Within LDA, monoclinic Mg₂Zn₂OTe₃ (Cm, No. 8) (remark: doubtful: it includes the strain energy of another functional's geometry) is found to have a formation energy from the elements of -0.85 eV per atom.

ZnCu7 (Fm-3m) was studied in r2SCAN, where its formation energy from the elements equals -0.04 eV per atom.

Within PET-OMAD-S (machine-learned potential), Ag2HgZrSTe3 (Cm) is found to have a formation energy from the elements of -0.31 eV per atom.

HfTiAl4 (F-43m) was studied in r2SCAN, where its formation energy from the elements equals -0.45 eV per atom.

monoclinic Rb₂YScS₄ (P2/m, No. 10) was studied in HSE06, where its formation energy from the elements equals -1.99 eV per atom.

Within HSE06, orthorhombic Ba₄Zn₃CdSn₄ (Imm2, No. 44) is found to have a formation energy from the elements of -0.60 eV per atom.

Sc2Si4O11 (P-1) was studied in MACE-MPA-0+D3(BJ) (machine-learned potential), where its formation energy from the elements equals -3.10 eV per atom.

orthorhombic TiAl₂Si (Cmcm, No. 63) was studied in SCAN, where its formation energy from the elements equals -0.31 eV per atom.

trigonal ScInAlN₃ (P3m1, No. 156) was studied in PBEsol, where its formation energy from the elements equals -1.02 eV per atom.

orthorhombic Mg₃ZrTi₂Pd₆ (Immm, No. 71) was studied in r²SCAN+SOC (remark: doubtful: it includes the strain energy of another functional's geometry), where its formation energy from the elements equals -0.64 eV per atom.

orthorhombic Ba₂Ir₂CoRhB₄ (C222, No. 21) was studied in PET-OMat-S (machine-learned potential), where its formation energy from the elements equals -0.43 eV per atom.

hexagonal YIr₂Al₃ (P6/mmm, No. 191) was studied in vdW-DF3-opt1, where its formation energy from the elements equals -0.84 eV per atom.